formula & symmetry & case & functional & remark & result \\
\hline
theta-aluminium oxide & - & defect pair of F replacing O and an O vacancy, charge 0, spin 1/2, on the O site with 3 Al at a mean 1.83 Å and the O site with 3 Al at a mean 1.79 Å, about C1 symmetry, nucleus: Al with 3 O at 1.78 to 1.84 Å and 1 Al at 2.46 Å, 2.46 Å from the atom with the most spin & DD-PBE0 on HSE06 geometries & the isotropic part lacks core polarization & isotropic component of the aluminum-27 hyperfine interaction 277 MHz; ²⁷Al anisotropic hyperfine constant b (A∥ = a + 2b) 19.9 MHz \\
cubic AlSc & Pm$\bar{3}$m, #221 & isolated [100] nanowire with a diameter of 0.76 nm, made, 8 atoms/cell, cell formula Al$_4$Sc$_4$ & PBEsol on rescaled r2SCAN geometries & this method missed its lab check on elements' work functions & electron work function 3.65 eV \\
pristine Cu(111) & - & Br atom (in BrGa; bonded to Ga) of reacted GaBr3 (split into BrGa (on Cu) and 2 × Br (on Cu)), 1.14 nm⁻² coverage & RPBE ΔSCF on r2SCAN+rVV10 geometries & not checked against measurements; other products may be lower; a charge-transfer final state, so the main line may lie higher & Br 3d5/2 BE shift (after adding the work function of the surface without adsorbates, reference: Br attached to Ga in GaBr$_3$ vapor) -2.68 eV \\
the reaction Ru(Me-amd)2(CO)2* → Ru(Me-amd)(CO)2* + Me-amd* on Ru(10-15) precovered with 5.9 O per nm² & - & 1.69 nm² cell, Me-amd: N,N'-dimethylacetamidinate & rev-vdW-DF2 & the layer rearranges into a higher form than its reference, and a lower one may exist; the search may have missed a lower arrangement of the layer & Ru–N distance in the transition state, breaking bond 2.55 Å; abs(ν$_{imag}$) at the TS, rigid slab 60 1/cm; Q$_{ads}$^TS (Bader, net) -0.48 e; ΔZPE‡ (forward) -0.01 eV \\
cubic boron nitride & - & defect pair of Mg replacing B and Mg replacing B, charge 0, spin 1, about C2v symmetry, nucleus: N with 2 B at 1.46 to 1.47 Å and 2 Mg at 1.86 Å, with the most spin & r2SCAN on HSE06 geometries & probably depends on the cell's size; the sign means little, as η is near 1 & ¹⁴N nuclear quadrupole coupling constant -2.78 MHz \\
wurtzite GaN & P63mc & Ca on Ga's site next to Ca on Ga's site, charge -1, spin 1/2, about Cs symmetry, nucleus: Ca with 5 N at 2.20 to 2.93 Å, part of the defect, 2.29 Å from the atom with the most spin & HSE06 & the isotropic part lacks core polarization & a$_{iso}$ for calcium-43 -0.44 MHz; anisotropic ⁴³Ca hyperfine constant b (A∥ = a + 2b) -2.00 MHz \\
monoclinic zirconium oxide & P2$_1$/c, #14 & defect pair of C replacing O and Sc replacing Zr, charge 0, spin 1/2, on the O site with 3 Zr at a mean 2.09 Å, about C1 symmetry, nucleus: O with 3 Zr at 2.01 to 2.11 Å, 2.82 Å from the atom with the most spin & DD-PBE0 on HSE06 geometries & this charge is never the stable one & ¹⁷O Fermi contact term -6.74 MHz; ¹⁷O dipolar hyperfine coupling T (A∥ = a$_{iso}$ + 2T) -2.40 MHz; C$_Q$(¹⁷O) 0.88 MHz; net unpaired spin inside the atomic Voronoi polyhedron 0.014 electrons \\
reaction Co(CO)$_3$(NO)* → Co(CO)$_2$(NO)* + CO* on Co/Si-terminated CoSi(100) precovered with 12.8 H per nm² & - & A = 1.17 nm² & r2SCAN+rVV10//rev-vdW-DF2 & the same calculation in rev-vdW-DF2 missed its lab check on clean surfaces' barriers; the layer rearranges into a higher form than its reference, and a lower one may exist; an adsorbed state may be short-lived; it may split as it lands; the barrier may be far too high, as the top wasn't joined to the reactant; no saddle, as the path falls straight to the products; the slab's lower magnetic state isn't used & E$_a$ along the proposed path (from the adsorbed reactant) 0.24 eV \\